First-principles data

formula; space group; functional; remark; result
Sc3Cu8Zn; R3m; r2SCAN meta-GGA; metallic, and in good metals electrons carry most of the heat; "B/G 2.47; longitudinal wave velocity 5.19 km/s; shear sound velocity 2.66 km/s; average speed of sound 2.98 km/s; θ_D 367 K; lower limit of lattice thermal conductivity 1.0 W/(m K)"
CaCu3Ga2Nb2O12; Pn-3; r2SCAN shifted to the HSE06 gap; -; "direct optical absorption onset E_onset at 10 μm⁻¹ 3.85 eV; direct absorption coefficient at 589 nm 0.00 per μm; ideal solar cell efficiency η (thickness L = 0.5 μm, direct absorption) 0.8 %"